Computed values

1. In$_{3}$GaBAs$_{5}$ (R3m): r²SCAN formation energy per atom -0.13 eV atom⁻¹
2. Ca3MgC4N8 (R-3m): PET-MAD-S 1.6 (machine-learned potential) formation energy per atom -0.99 eV atom⁻¹
3. Nb$_{8}$Cr (I4/mmm): HSE formation energy per atom 0.15 eV atom⁻¹
4. ZrW$_{4}$Se$_{10}$ (P-3m1): rev-vdW-DF2 (remark: doubtful: it includes the strain energy of another functional's geometry) formation energy per atom -0.46 eV atom⁻¹
5. tetragonal BaLuFe2O5 (P4/mmm): GGA-PBEsol formation energy per atom -2.27 eV atom⁻¹
6. MnNiSn (Cmcm): PET-OMat-S (machine-learned potential) formation energy per atom -0.11 eV atom⁻¹
7. SrSiF (R-3m): RPA@r2SCAN formation energy per atom -2.24 eV atom⁻¹
8. Ba$_{2}$RuPbS$_{6}$ (P4/mmm): SCAN+rVV10 (remark: doubtful: it includes the strain energy of another functional's geometry) formation energy per atom -0.97 eV atom⁻¹
9. ZnTe (P63/mmc): MACE-MPA-0 (machine-learned potential) formation energy per atom -0.19 eV atom⁻¹ [lab value: ZnTe (F-43m): formation enthalpy = -117.6 kJ/mol]
10. ordered GaTe$_{0.5}$S$_{0.5}$ (P4/mmm): rSCAN formation energy per atom -0.24 eV atom⁻¹
11. NbSiC2 (R3m): HSE (remark: doubtful: it includes the strain energy of another functional's geometry) formation energy per atom 0.10 eV atom⁻¹
12. ordered SnSe$_{0.5}$Te$_{0.5}$ (Cm): HSE (remark: doubtful: it includes the strain energy of another functional's geometry) formation energy per atom -0.33 eV atom⁻¹